vdW-DF2 run on rhombohedral MgCdZn3Te5 (R3m), (11-20) facet, 6.6 Å thick layer finished: conduction band minimum below the vacuum level = 3.98 eV
HISS run on Ni6SiS2 (I4mm), (100) surface, 3.5 Å film finished: average DOS within approximately ±0.2 eV of the Fermi level = 0.301 states/eV per atom
GGA-PBEsol run on MgCu5, (110)-oriented slab, ≈10-Å-thick layer, film plane {311} in the underlying cubic frame, outermost Cu exchanged for Pd (remark: doubtful) finished: average DOS within approximately ±0.2 eV of the Fermi level = 0.358 states/eV per atom
GGA-PBEsol run on orthorhombic RhGeTe (Pbca), (001) facet, 11.5 Å thick layer finished: surface energy per unit area = 0.88 J m⁻²